{"formula": "Ba4Te3O", "sg": "Pm-3m", "xc": "rMS-RPBEl", "formation energy from the elements [eV atom⁻¹]": -1.74}
{"formula": "AlAuTi", "sg": "No. 216", "xc": "PBEsol", "formation energy from the elements [eV atom⁻¹]": -0.46}